Simulation summary

With DFT-LDA, we obtain for ScRh3C [Pm-3m] an energy of formation of -0.52 eV per atom.
With hybrid DFT (HSE06), we obtain for La3Y3MgIn2Al3 [Imm2] an energy of formation of -0.47 eV per atom.
With DFT (r2SCAN), we obtain for Y2ScAlO6 [R-3] an energy of formation of -3.69 eV per atom.
Calculations on HfIrAuIn [F-43m] with rSCAN yield an energy of formation of -0.50 eV per atom.
Calculations on A15 V3Pt [Pm-3n] with DFT (r2SCAN) yield an energy of formation of -0.48 eV per atom.
With DFT (r2SCAN), we obtain for Fr2SeS2 [Cmc21] an energy of formation of -0.95 eV per atom.
With DFT (PBEsol), we obtain for LaRu2GeP [I4mm] an energy of formation of -0.93 eV per atom.
Calculations on ordered TiGa0.2Al0.8 [P4/mmm] with hybrid DFT (HSE06) (remark: doubtful: it includes the strain energy of another functional's geometry) yield an energy of formation of -0.47 eV per atom.